Calculated properties

Crystal	Case	Theory	Remark	Total-energy change from initial to final state [eV]
As dangling bond (back-bonded to two Ga) near the Al2O3/As-terminated GaAs(001) interface	0.7 Å into the GaAs from interface 1, the upper As-terminated (001) face of GaAs against Al2O3, total charge 0, reaction: As-H + H′2 → As-H′ + HH′	r2SCAN+rVV10	one path at one site in one model; an end point may not be fully relaxed; the path dips below its end; not checked against measurements	-0.06
V_O near the m-HfO2(001)/a-SiO2 interface	0.8 Å into the monoclinic HfO2 from interface 2, total charge 0, reaction: among the atoms of the O vacancy + H2, a step that forms Hf-H	RPBE	one path at one site in one model; the start was held apart, and is no minimum; not checked against measurements	-1.70
a Ge dangling bond (backed by two Si and one Ge) near the interface of SiO2 on relaxed Si0.5Ge0.5(001)	0.5 Å into the Si0.5Ge0.5 from interface 2, total charge 0, reaction: Ge-H → bare Ge + H in a nearby bond	r2SCAN	one path at one site in one model; the products have a lower arrangement; the same calculation in HSE06 missed its lab check	1.89
threefold-coordinated Ga atom with one dangling bond and three N neighbours, near the interface between SiO2 and the polar faces of GaN	0.7 Å into the GaN from interface 1, the Ga face, (0001), of GaN against SiO2, total charge 0, reaction: among the atoms of Ga-H + HCl, a step that breaks Ga-H and O-H and forms Ga-Cl and H-H	HISS	one path at one site in one model; not checked against measurements	-0.07